Q: What does r²SCAN+U give for potassium hexafluoromolybdate(III) (space group No. 225)?
A: The valence-band effective DOS at 300 K is 3e+21 cm⁻³ and the spacing between the uppermost valence band and the next one of like spin is 0.00 eV.

Q: What does r²SCAN+rVV10 give for In₂Se₃Zr (space group No. 11)?
A: The CBM effective mass is 0.79 m0.

Q: What does r²SCAN+rVV10 give for CdHg₂Se₃ (space group No. 9)?
A: The elastic tensor component C44 is 11.2 GPa, the elastic tensor component C55 is 11.4 GPa, the elastic tensor component C66 is 15.9 GPa, the elastic tensor component C15 is 6.2 GPa, the elastic tensor component C25 is -6.4 GPa and the elastic tensor component C35 is -0.1 GPa.

Q: What does r²SCAN+U+rVV10 give for Cl₆CuRbSb (space group No. 1)?
A: The formation enthalpy is -1.17 eV per atom.